First-principles data

zinc-blende CdSe [F4̄3m], H interstitial (Hᵢ) / the study of a defect (r²SCAN, against HSE06's band edges) / defect formation energy at mid-gap under the most favorable growth conditions 1.38 eV
Sr2ZnS3 [Pnma], Li on Zn's site / the study of a defect (r²SCAN, against HSE06's band edges, with one trapped carrier's self-interaction removed) / defect formation energy at mid-gap under the most favorable growth conditions -0.35 eV
open-framework Si (Si24) [Cmcm], Se on Si's site / the study of a defect (r²SCAN, against HSE06's band edges) / defect formation energy at mid-gap under the most favorable growth conditions 1.88 eV / defect formation energy at mid-gap on the lowest-energy site under the most favorable growth conditions 1.85 eV
Mg3HgTe4 [P-43m], Sb on Te's site / the study of a defect (r²SCAN+rVV10, against HSE06's band edges, with one trapped carrier's self-interaction removed) / defect formation energy at mid-gap under the most favorable growth conditions 1.62 eV
strontium titanium oxide Sr₂Ti₃O₈ [C2/m], Cd atom occupying a Ti lattice site (Cd_Ti) / the study of a defect (r²SCAN, against HSE06's band edges, with one trapped carrier's self-interaction removed) / defect formation energy at mid-gap under the most favorable growth conditions 1.57 eV
Bi24V2O41 [P222], Sn on Bi's site / the study of a defect (r²SCAN, against HSE06's band edges) / defect formation energy at mid-gap under the most favorable growth conditions 0.21 eV
Be1 Ge1 Sb2 [I4̄2d], H interstitial (Hᵢ) / the study of a defect (r²SCAN+rVV10, against HSE06's band edges) / defect formation energy at mid-gap under the most favorable growth conditions 1.96 eV
magnesium mercury telluride MgHg₂Te₃ [Cc], N interstitial (Nᵢ) / the study of a defect (r²SCAN+rVV10, against HSE06's band edges) / defect formation energy at mid-gap under the most favorable growth conditions 3.42 eV / formation energy of the interstitial with the Fermi level at midgap, referenced to the pure element 2.39 eV
CdInPS [R3m], Na on Cd's site / the study of a defect (r²SCAN+rVV10, against HSE06's band edges, with one trapped carrier's self-interaction removed) / defect formation energy at mid-gap under the most favorable growth conditions 1.03 eV
Mg2ZnO3 [Cmc21], interstitial H / the study of a defect (r²SCAN, against HSE06's band edges) / defect formation energy at mid-gap under the most favorable growth conditions 0.66 eV
C₆H₄B₂N₂SeCl₆ [C2/c], Be atom occupying a B lattice site (Be_B) / the study of a defect (r²SCAN+rVV10, against HSE06's band edges) / defect formation energy at mid-gap under the most favorable growth conditions 1.36 eV
magnesium mercury selenide Mg₂HgSe₃ [Cc], Ag atom occupying a Hg lattice site (Ag_Hg) / the study of a defect (r²SCAN+rVV10, against HSE06's band edges, with one trapped carrier's self-interaction removed) / defect formation energy at mid-gap under the most favorable growth conditions 0.56 eV